Computed values

crystal; case; method; remark; result
the gas-phase reaction Co(allyl)(CO)3 → Co(CO)3 + allyl; -; PBE0-D3(BJ); not checked against measurements; "bond dissociation enthalpy at 298 K 205.0 kJ/mol; reaction entropy at 298 K and 1 bar 193 J/(mol K)"
gas-phase reaction AlCl2(hmds) → AlCl2 + hmds; hmds: bis(trimethylsilyl)amido; ωB97M-V//PBE0-D3(BJ); not checked against measurements; "bond dissociation enthalpy at 298 K 479.3 kJ/mol; Gibbs energy of reaction at 298 K and 1 bar 419 kJ/mol; Gibbs energy of reaction at 500 K and 1 bar 376 kJ/mol; Gibbs energy of reaction at 700 K and 1 bar 333 kJ/mol"
gas-phase reaction AlCl2(OEt) → AlCl(OEt) + Cl; -; r2SCAN-D4//PBE0-D3(BJ); not checked against measurements; bond dissociation enthalpy at 298 K 480.9 kJ/mol
gas-phase reaction Ti(CH2Ph)(NMe2)3 → Ti(NMe2)3 + CH2Ph; -; r2SCAN-D4//PBE0-D3(BJ); -; bond dissociation enthalpy at 298 K 234.3 kJ/mol